Simulation summary

Within r2SCAN shifted to the HSE06 gap + SOC, F$_3$FrHg (Pm$\bar{3}$m, No. 221) is found to have a long-wavelength limit of the optical refractive index n$_∞$ of 1.73, an ε$_∞$ of 2.98, a refractive index n (λ = 589 nm) of 1.76, an absorption threshold for vertical transitions at α = 1 μm⁻¹ of 4.09 eV, a theoretical onset energy in excess of the band gap E$_g$ of 1.84 eV and an absorption threshold for vertical transitions at α = 10 μm⁻¹ of 5.14 eV.